DFT results

1. gaseous Pt(MeCp)Me2(NH2)⁺, doublet, cation of: amidodimethyl(methylcyclopentadienyl)platinum: ωB97X-D3(BJ) Hirshfeld spin population of each methyl group bound to the central atom 0.01, Hirshfeld-integrated spin density on the amide (NH2) ligand 0.61